DFT results

When SiCl4 on Ni-terminated δ-Ni2Si(100) (b < a < c setting) with 5.7 Cl nm⁻² preadsorbed (1.05 nm² cell) is calculated with optB88-vdW//rev-vdW-DF2 (remark: the same calculation in rev-vdW-DF2 missed its lab check on clean surfaces), the energy of adsorption (negative = exothermic) is -0.82 eV and the shift in adsorption energy vs. the clean surface (positive if weaker) is 0.17 eV.
We ran r²SCAN+rVV10//rev-vdW-DF2 on the reaction Si2H6* → SiH3SiH2* + H* on Si-terminated MnP-type RhSi(011) (axes b < a < c) precovered with 4.4 CH2CHCH2 per nm² (1.58 nm² cell) (remark: the same calculation in rev-vdW-DF2 missed its lab check on clean surfaces' barriers; an adsorbed state may be short-lived; the barrier may be too high, as the path starts above the reactants' lowest state; the layer rearranges into a higher form than its reference, and a lower one may exist; the saddle is mainly another motion than the bond's breaking) and found that its activation barrier relative to the adsorbed reactant is 1.03 eV.
When the band of the bend of OH bonded to Si (mixed with the Si-O stretch of OH bonded to Si; the 2nd highest in wavenumber of 3 such; one mode per cell) at the reacting site after the step O-H* + SiPh(OMe)3 → O-SiPh(OMe)2* + MeOH on α-cristobalite SiO2(101) with 4.9 single silanols per nm² (1.6 nm² cell) is calculated with r²SCAN+rVV10 (remark: not checked against measurements; the product may have lower forms), the surface-normal component of the infrared intensity per cell is 160 km/mol.
We ran DFT-r2SCAN on the V_Si–O complex in NbSi2 in P6222, no. 180 (O next to 1 Si, including the vacancy's formation, O taken from H2O with release of H2, removed Si referred to the pure element) (remark: not checked against measurements) and found that its solution energy E_sol excluding zero-point energy is 2.87 eV and its ZPE-corrected solution energy is 2.64 eV.
We ran DFT-r2SCAN on a Ca-for-Ga substitution next to a vacancy on the Ga sublattice in monoclinic Ga2O3 (on the Ga site with 4 O neighbours at a mean 1.84 Å and the Ga site with 6 O neighbours at a mean 2.00 Å, net spin 1 μB at charge -1 and 0 μB at charge -2) (remark: one charge is never the lowest (negative U); the carrier changes its orbital on the way; the host also self-traps holes; from an extrapolated curve; such barriers missed their lab check, and real ones can be far lower) and found that its classical activation energy for hole capture at charge -2, from the CC diagram is 0.07 eV.
When a Zn-for-Ga substitution next to an interstitial F atom in wurtzite GaN (charge -1, Cs symmetry, local vibrational mode: the 5th highest of 6, in a phonon gap) is calculated with DFT-r2SCAN (remark: its lab check passed, but had no case like this), the Δω_harm (¹⁴N → ¹⁵N at an N site 2.20 Å from the defect F) is -8.7 1/cm.
We ran PBEsol on HSE06 geometries on a Mg-for-Hf substitution next to a Si-for-Hf substitution in HfO2 in Pca21, no. 29 (charge -1, spin 1/2, about C1 symmetry, nucleus: O with 1 Si at 1.89 Å and 2 Hf at 2.09 to 2.21 Å, 2.19 Å from the atom with the most spin) (remark: this charge is never the stable one; the electron may be partly the host's own) and found that its ¹⁷O isotropic hyperfine coupling constant is -41.5 MHz, its electron–nuclear dipolar coupling constant T for ¹⁷O (A∥ = A_iso + 2T) is -46.0 MHz, its electric quadrupole interaction constant eQV_zz/h of O-17 is -3.34 MHz and its Voronoi atomic spin population ρ is 0.287 electrons.
When interstitial H near the interface of amorphous La2O3 on amorphous SiO2 (5.5 Å into the amorphous La2O3 from interface 1, bonded to 1 La + 1 O at charge +2, bonded to 4 La at charge -1) is calculated with TASK (remark: one site in one model; one charge is only metastable; the glass itself may hold the carrier; includes a wider rearrangement of the stack; not converged with the cell's size; its depth differs with its charge; the same calculation in HSE06 missed its lab check), the Et − Ev (+2/+1), a-La2O3 is -0.22 eV.